{"compound": "HfO2 (hafnium oxide)", "system": "O primary knock-on atom (PKA), monoclinic baddeleyite structure, axes a < b < c, β = 99°, bonded to 4 Hf, 192-atom cell at 0 K, kicked along [-1 0.34 0.28], 20° from pointing at a bonded neighbour, on a line that passes 0.7 Å from the Hf atom 2.0 Å ahead", "method": "r2SCAN molecular dynamics", "remark": "not checked against measurements", "total formation energy of the relaxed defects left by a recoil of 29.7 eV [eV]": 4.91}
{"compound": "AlN (aluminum nitride)", "space_group": "P63mc", "system": "N primary knock-on atom (PKA), wurtzite, PKA bonded to 4 Al, 192-atom supercell at 0 K, recoil direction [-1 0.57 0.43 0.55], 33° from the direction to a bonded neighbor, impact parameter 1.0 Å with the Al atom 1.6 Å ahead, single trajectory at a PKA energy of 20.6 eV", "method": "RPBE on r2SCAN geometries", "remark": "not checked against measurements", "E_stored (relaxed defect configuration) [eV]": 9.15}
{"compound": "C", "space_group": "Fd-3m", "system": "C primary knock-on atom (PKA), PKA coordinated by 4 C, 184-atom supercell, 0 K, recoil direction [-1 -0.32 -0.49], 54° from the direction to a bonded neighbor, impact parameter 0.4 Å with the C atom 2.9 Å ahead", "method": "r2SCAN molecular dynamics", "remark": "not checked against measurements; run without spin, though a magnetic state lies lower", "total formation energy of the relaxed defects left by a recoil of 42.8 eV [eV]": 20.67}
{"compound": "Si3N4", "system": "N primary knock-on atom (PKA), one simulation in a 182-atom β-Si3N4 cell at 0 K, 24.8 eV transferred to an atom outside the threefold axes with 3 bonds to Si, momentum tilted approx. 3° from [11-20] and 60° from the direction of a bonded neighbour, N atom at forward distance 2.5 Å and lateral offset 1.4 Å", "method": "HSE06 on r2SCAN geometries", "remark": "not checked against measurements", "E_stored (relaxed defect configuration) [eV]": 10.10}
{"compound": "SiC", "space_group": "P63mc", "system": "C primary knock-on atom (PKA), 4H polytype, PKA on one of the inequivalent sites with 4 Si nearest neighbors, 192-atom supercell at 0 K, recoil along [-0.03 -0.97 1 0.8], 57° from the direction to a bonded neighbor, impact parameter 1.6 Å with the Si atom 4.1 Å ahead, single trajectory at a PKA energy of 22.6 eV", "method": "PBEsol on r2SCAN geometries", "remark": "not checked against measurements", "E_stored (relaxed defect configuration) [eV]": 10.66}
{"compound": "WS2 (tungsten sulfide)", "system": "S primary knock-on atom (PKA), 2H polytype, bonded to 3 W, 150-atom cell at 0 K, at r2SCAN+rVV10's lattice, kicked about 3° off the line of one of its bonds, towards that neighbour, 3° from pointing at a bonded neighbour, 47° from the c axis, on a line that passes 0.1 Å from the W atom 2.4 Å ahead, one trajectory after a recoil of 17.2 eV", "method": "HSE06 on r2SCAN geometries", "remark": "not checked against measurements", "E_stored (relaxed defect configuration) [eV]": 6.66}
{"compound": "Al2O3 (aluminum oxide)", "system": "Al primary knock-on atom (PKA), corundum structure, PKA coordinated by 6 O, 190-atom supercell at 0 K, recoil direction [0.05 0.95 -1 -0.04], 38° from the direction to a bonded neighbor, impact parameter 0.8 Å with the O atom 4.3 Å ahead, single trajectory, PKA energy 17.2 eV", "method": "HSE06 on r2SCAN geometries", "remark": "not checked against measurements", "E_stored (relaxed defect configuration) [eV]": 5.82}
{"compound": "MgO (magnesium oxide)", "space_group": "Fm-3m", "system": "O primary knock-on atom (PKA), one simulation of a primary knock-on atom with 6 bonds to magnesium, 0 K cell of 184 atoms, launched with 74 eV roughly 3° off [211] and 33° from head-on toward a bonded neighbor, launch line passing 1.1 Å from the magnesium atom 1.8 Å ahead", "method": "HSE06 on r2SCAN geometries", "remark": "not checked against measurements", "E_stored (relaxed defect configuration) [eV]": 9.68}
{"compound": "Ge", "space_group": "Fd-3m", "system": "Ge primary knock-on atom (PKA), PKA coordinated by 4 Ge, 144-atom supercell, 0 K, recoil direction [-1 0.19 0], 47° from the direction to a bonded neighbor, impact parameter 1.5 Å with the Ge atom 4.5 Å ahead, single trajectory, PKA energy 20.6 eV", "method": "RPBE on r2SCAN geometries", "remark": "not checked against measurements", "E_stored (relaxed defect configuration) [eV]": 4.58}
{"compound": "MoS2 (molybdenum sulfide)", "system": "Mo primary knock-on atom (PKA), 2H polytype, bonded to 6 S, 150-atom cell at 0 K, at r2SCAN+rVV10's lattice, kicked about 3° off the line of one of its bonds, towards that neighbour, 3° from pointing at a bonded neighbour, 130° from the c axis, on a line that passes 0.1 Å from the S atom 2.4 Å ahead, one trajectory after a recoil of 17.2 eV", "method": "RPBE on r2SCAN geometries", "remark": "not checked against measurements", "E_stored (relaxed defect configuration) [eV]": 10.70}
{"compound": "GaAs", "space_group": "F-43m", "system": "recoiling As atom, bonded to 4 Ga, 144-atom cell at 0 K, kicked about 3° off [110], 33° from pointing at a bonded neighbour, on a line that passes 0.2 Å from the As atom 4.0 Å ahead, one trajectory after a recoil of 27.1 eV", "method": "PBEsol on r2SCAN geometries", "remark": "not checked against measurements", "E_stored (relaxed defect configuration) [eV]": 7.11}
{"compound": "SiO2", "system": "recoiling O atom, α-quartz structure, bonded to 2 Si, 180-atom cell at 0 K, kicked along [-0.02 0.02 0.01 -1], 43° from pointing at a bonded neighbour, on a line that passes 1.1 Å from the Si atom 1.2 Å ahead, one trajectory after a recoil of 22.6 eV", "method": "PBEsol on r2SCAN geometries", "remark": "not checked against measurements", "E_stored (relaxed defect configuration) [eV]": 8.73}
{"compound": "SiGe", "space_group": "F-43m", "system": "Si primary knock-on atom (PKA), one 11.9 eV recoil event along [0.27 -0.77 1] in a 144-atom cell at 0 K, 4-fold coordinated by Ge, launched 48° from the vector to a bonded neighbour, initial line of flight passing 1.0 Å from the Si atom 3.8 Å ahead", "method": "DFT (r2SCAN)", "remark": "not checked against measurements", "E_stored (relaxed defect configuration) [eV]": 7.02}
{"compound": "Si2N2O", "system": "recoiling O atom, sinoite structure, axes c < b < a, bonded to 2 Si, 200-atom cell at 0 K, kicked about 3° off the line of one of its bonds, away from that neighbour, 29° from pointing at a bonded neighbour, 99° from the c axis, on a line that passes 0.5 Å from the N atom 2.7 Å ahead, one trajectory after a recoil of 20.6 eV", "method": "RPBE on r2SCAN geometries", "remark": "not checked against measurements", "E_stored (relaxed defect configuration) [eV]": 7.99}